Computed values

compound; space group; case; theory; remark; result
InGa3Se4; Pmm2; neutral missing In atom, 32-atom cell; LDA; -; "calculated widest gap near the Fermi level 0.349 eV; calculated gap between filled and empty levels 0.000 eV"
AlBNP; R3m; -; DD-PBE0; -; "calculated widest gap near the Fermi level 1.635 eV; calculated gap between filled and empty levels 1.635 eV"
Y8C3Se4O; R-3m; neutral missing Se atom (site 2 of 2), 32-atom cell, from the pure elements; r2SCAN; -; defect formation energy 4.50 eV
K2AuBr5; I4mm; -; PBEsol; doubtful; mean electron mass 0.42 m_e
Nb2Mo6C3N5; P3m1; W substituting for Mo (site 2 of 6), 16.7% W; LDA; -; density of states within about 0.4 eV of the Fermi level 0.327 states/eV per atom
(110)-oriented Sr4Mg3Al surface; P4/mmm; 14.3 Å film; r²SCAN+rVV10; -; work function 2.87 eV
MoVS4; Cm; 2D slab, 1 layer; rVV10; -; energy of formation -0.87 eV/atom
(010)-oriented Cd2Hg3S3Se2 surface; Imm2; 8.5 Å film; HSE06; -; electron affinity 4.42 eV